Calculated properties

[MACE-MPA-0 (machine-learned potential)] SrNdPd₂As₂ (#44): volume = 22.6 Å^3/atom
[PET-MAD-S 1.6 (machine-learned potential)] Sr₄Ag₃Ga (#25), same cell size and shape as Sr₄Zn₃Ga: VRH shear modulus G = 15.03 GPa, Young's modulus (Voigt–Reuss–Hill average) = 39.49 GPa, Poisson's ratio from the Hill-averaged bulk and shear moduli = 0.314, aggregate compressional wave velocity VP = 3.341 km s⁻¹, polycrystalline shear wave velocity = 1.739 km s⁻¹, θD from the mean sound velocity = 184.3 K